α-cristobalite SiO2(101) surface with 2.4 OSi(CH3)3 and 2.4 OH groups per nm², C atom (in a molecule with no bond to the surface; bonded to 3 H and C) of intact adsorbed EtCOOH, surface coverage 0.61 nm⁻² / HSE06 ΔSCF on r2SCAN+rVV10 geometries (remark: its lab check passed, but had no case like this; one of several forms of this termination; at best metastable, as a reacted form is lower) / binding energy E_b of the carbon 1s level with respect to the vacuum level of the surface without adsorbates (calibrated to one measured line) 290.04 eV
bare Ge(100), with buckled dimers (p(2×2)), C atom (bonded to H, O and 2 C) of intact adsorbed AlMe2(OiPr), coverage 0.78 per nm² / PBEsol ΔSCF on r2SCAN+rVV10 geometries (remark: its lab check passed, but had no case like this) / binding energy E_b of the carbon 1s level with respect to the vacuum level of the surface without adsorbates (calibrated to one measured line) 291.20 eV